| Crystal | Case | Method | Remark | Thermodynamic threshold (T = 0 K) [eV] |
|---|---|---|---|---|
| gas-phase dissociative electron attachment e⁻ + tBuF → CH3CF(CH2)CH3 + H⁻ | parent molecule: tert-butyl fluoride | CCSD(T)//ωB97X-D3(BJ) | not checked against measurements | 3.67 |